Formula, Symmetry, Theory, Remark, Theoretical band gap Eg [eV], observed
Al1 Fe3 Tb2, R-3m, r2SCAN meta-GGA, 4f levels left out, 0.00, -
magnesium orthogermanate, I4/mmm, HSE06 hybrid DFT, -, 4.33, "Mg2GeO4 (spinel, Fd-3m): optical gap 5.1 eV (film, spectroscopic ellipsometry)"
K2HgSnTe4, I-42m, HSE06 hybrid DFT, -, 1.10, -
Hf2 Se3, Cc, r2SCAN meta-GGA, -, 0.00, -